Calculated properties

Zn(0001) on CaWO4(001) (scheelite structure) was studied in r2SCAN+rVV10 with HSE06 band edges, where its electron Schottky barrier equals 1.06 eV.
Within r2SCAN+rVV10 with HSE06 band edges, Pm-3m MgAu(100) on Cmce LaOS(111) (remark: this method failed a lab check: a barrier's change between two metals on one substrate) is found to have an electron Schottky barrier of 1.04 eV and a hole Schottky barrier of 1.48 eV.